When WTiC2 in P6_3/mmc is calculated with r²SCAN, the formation energy is -0.60 eV/atom.
When the (01-18) surface of Pt2In3 in P-3m1 is calculated with r²SCAN, the work function is 4.49 eV.